Calculated properties

1. Al3SbTe3 [Cm]: the study of doping limits (r2SCAN+rVV10, against HSE06's band edges) p-type doping limit above the VBM 0.67 eV, n-type doping limit (E_CBM − E_F) 0.14 eV, lower of the n-type and p-type doping limits 0.14 eV
2. Pt3Cu4Be16Ge [P-43m]: r²SCAN B_0 163 GPa